Simulation summary

[HSE] HgMoF6 in P63/mmc (remark: doubtful: it includes the strain energy of another functional's geometry): energy relative to the R-3 structure = -0.53 meV/atom
[HSE06+D3] C4H5N3O2 in P1, No. 1, [010] axis strained uniaxially by +2%: theoretical smallest direct gap = 3.416 eV, hole mass (harmonic mean over directions) = 1.728 m_e, energy relative to the unstrained cell = 0.119 meV/atom, uniaxial stress, positive in tension = 0.466 GPa
[LDA] TaAs in I41md, +2% uniaxial strain along [100]: theoretical band gap = 0.00 eV
[HSE] Be3Hg2S4Se in I-4m2, No. 119: theoretical band gap = 2.40 eV